First-principles data

We ran optB88-vdW//rev-vdW-DF2 on the surface step NH₃* + O* → NH₂* + OH* on the Co/Si-terminated (100) face of CoSi (remark: the same calculation in rev-vdW-DF2 missed its lab check; a lower minimum lies just before the saddle) and found that its activation barrier from reactants adsorbed at infinite separation is 0.84 eV.

We ran a collision-limit estimate on ωB97M(2)//PBE0-D3(BJ) with Lindemann falloff on the gas-phase reaction Al(CH3CH(CH2)CH3)Cl2 → Al(CH3CH(CH2)CH3)Cl + Cl (remark: not checked against measurements) and found that its log10 of an upper bound on the rate constant in s⁻¹ at 300 °C, in 100 Pa of N₂ is -28.6.